{"formula": "K2SrSnBr6", "sg": "R3, rhombohedral", "case": "neutral K_i center, 30-atom cell, from the pure elements", "xc": "HSE06 hybrid DFT", "defect formation energy [eV]": -0.14}
{"formula": "Ta2ReS5Se", "sg": "Cm, monoclinic", "case": "neutral S_Se center, 36-atom cell, from the pure elements", "xc": "HSE06+D3(BJ)", "remark": "doubtful: it includes the strain energy of another functional's geometry", "defect formation energy [eV]": -0.44}
{"formula": "BaPtAl2", "sg": "Cmcm", "case": "neutral Ba vacancy, 32-atom cell, from the pure elements", "xc": "r2SCAN meta-GGA", "defect formation energy [eV]": 2.43}
{"formula": "SrCa3Au4", "sg": "P4/mmm, tetragonal", "case": "neutral H_i center, 32-atom cell, from the pure elements", "xc": "DFT (PBEsol)", "defect formation energy [eV]": -0.23}
{"formula": "LaSc2Ga2", "sg": "I4/mmm, tetragonal", "case": "neutral Va_La center, 25-atom cell, from the pure elements", "xc": "DFT (PBEsol)", "defect formation energy [eV]": 4.40}
{"formula": "HfPdZn4", "sg": "P4/mmm, tetragonal", "case": "neutral Va_Zn center (13-fold site), 24-atom cell, from the pure elements", "xc": "WC", "remark": "doubtful: it includes the strain energy of another functional's geometry", "defect formation energy [eV]": 1.74}
{"formula": "Fe4Rh4Ni5", "sg": "P-1, triclinic", "case": "neutral Va_Fe center, 26-atom cell, from the pure elements", "xc": "DFT (PBEsol)", "defect formation energy [eV]": 1.83}
{"formula": "Sc2NO", "sg": "R-3m", "case": "neutral B interstitial, 28-atom cell, from the pure elements", "xc": "AM05", "remark": "doubtful: it includes the strain energy of another functional's geometry", "defect formation energy [eV]": 3.67}
{"formula": "InAl2BAs4", "sg": "R3m, rhombohedral", "case": "neutral B_As center (next to 3 Al and 1 In), 32-atom cell, from the pure elements", "xc": "r2SCAN+rVV10", "remark": "doubtful", "defect formation energy [eV]": 2.63}
{"formula": "NiRh2Al3", "sg": "P-3m1", "case": "neutral Ni-on-Rh antisite, 36-atom cell, from the pure elements", "xc": "DFT (PBEsol)", "defect formation energy [eV]": 0.71}
{"formula": "Ca2Pt4CuGe3", "sg": "P-4m2, tetragonal", "case": "neutral Va_Pt center (site 3 of 3), 30-atom cell, from the pure elements", "xc": "DFT (PBEsol)", "defect formation energy [eV]": 1.37}
{"formula": "Ir2Cu3Al3", "sg": "P3m1", "case": "neutral Ir vacancy (next to 4 Al and 7 Cu), 32-atom cell, from the pure elements", "xc": "MACE-MPA-0 (machine-learned potential)", "defect formation energy [eV]": 1.29}